{"compound": "IrRh₂", "space_group": "P-3m1, #164", "method": "hybrid DFT (HSE06)", "D(E) averaged from about 0.2 eV below to about 0.2 eV above EF [states/eV per atom]": 0.865, "Fermi-surface average of vF [10⁵ m/s]": 6.870}
{"compound": "β-ZrSi", "space_group": "Cmcm", "system": "+1.2% uniaxial strain along [010]", "method": "r²SCAN+SOC", "D(E) averaged from about 0.2 eV below to about 0.2 eV above EF [states/eV per atom]": 0.271, "Fermi-surface average of vF [10⁵ m/s]": 5.137, "energy difference ΔE with respect to the unstrained lattice [meV/atom]": 2.393, "stress along the uniaxial loading direction (positive for tension) [GPa]": 3.579}
{"compound": "CsCl-type ruthenium aluminide", "method": "vdW-DF-cx", "D(E) averaged from about 0.2 eV below to about 0.2 eV above EF [states/eV per atom]": 0.784, "Fermi-surface average of vF [10⁵ m/s]": 5.631, "direction-averaged Drude plasma frequency [eV]": 7.845, "product of resistivity and electron mean free path, averaged over directions [10⁻¹⁶ Ω m²]": 5.545}
{"compound": "RuCu₂", "space_group": "I4/mmm, #139", "method": "hybrid DFT (HSE06)", "D(E) averaged from about 0.2 eV below to about 0.2 eV above EF [states/eV per atom]": 0.532, "Fermi-surface average of vF [10⁵ m/s]": 5.675}
{"compound": "SrMgZn₂Ga", "space_group": "Imm2, #44", "method": "DFT (r2SCAN)", "D(E) averaged from about 0.2 eV below to about 0.2 eV above EF [states/eV per atom]": 0.524, "direction-averaged Drude plasma frequency [eV]": 5.598, "product of resistivity and electron mean free path, averaged over directions [10⁻¹⁶ Ω m²]": 11.82}
{"compound": "V2Au", "space_group": "C2/m", "system": "-2.4% uniaxial strain along [001]", "method": "DFT (r2SCAN)", "D(E) averaged from about 0.2 eV below to about 0.2 eV above EF [states/eV per atom]": 0.960, "energy difference ΔE with respect to the unstrained lattice [meV/atom]": 2.843, "stress along the uniaxial loading direction (positive for tension) [GPa]": -2.505}
{"compound": "Ta₂Cr₃Mn", "space_group": "R-3m, #166", "method": "SOGGA", "D(E) averaged from about 0.2 eV below to about 0.2 eV above EF [states/eV per atom]": 1.364}
{"compound": "Hf₂ZrAlC₄", "space_group": "Pmmm, #47", "method": "LDA (VWN)", "D(E) averaged from about 0.2 eV below to about 0.2 eV above EF [states/eV per atom]": 0.390}
{"compound": "ZrTiSi", "space_group": "I4/mmm", "system": "+2.4% biaxial strain in the (001) plane, other dimensions held", "method": "DFT (r2SCAN)", "D(E) averaged from about 0.2 eV below to about 0.2 eV above EF [states/eV per atom]": 1.012, "energy difference ΔE with respect to the unstrained lattice [meV/atom]": 18.85, "average in-plane normal stress (+ tensile, − compressive) [GPa]": 6.698}
{"compound": "Ni₃CuN", "space_group": "Pm-3m, #221", "method": "LAK", "D(E) averaged from about 0.2 eV below to about 0.2 eV above EF [states/eV per atom]": 0.974}
{"compound": "IrRhAl2", "space_group": "Cmme", "method": "DFT-PBEsol", "D(E) averaged from about 0.2 eV below to about 0.2 eV above EF [states/eV per atom]": 0.496, "isotropic shear modulus μ (Hill approximation) [GPa]": 74.16, "VRH Young's modulus [GPa]": 199.1, "Poisson's ratio (Voigt–Reuss–Hill average)": 0.342, "longitudinal wave velocity of the polycrystalline aggregate [km/s]": 5.421, "aggregate shear-wave velocity VS [km/s]": 2.654}
{"compound": "ZrGaAl₂", "space_group": "I4/mmm, #139", "system": "10 GPa", "method": "DFT (LDA)", "D(E) averaged from about 0.2 eV below to about 0.2 eV above EF [states/eV per atom]": 0.291, "Fermi-surface average of vF [10⁵ m/s]": 6.840}